Crystal & Space group & Functional & Result \\
\hline
Ga$_{3}$Zr$_{6}$C$_{2}$N & C2/m & DFT (r2SCAN) & elastic tensor component C$_{46}$ 40.1 GPa \\
Pb$_{3}$MnLa$_{5}$ & Pbcm & DFT (r2SCAN) & average Bader volume of La 27.2 Å3; average Bader volume of Mn 27.5 Å3; average Bader volume of Pb 42.6 Å3 \\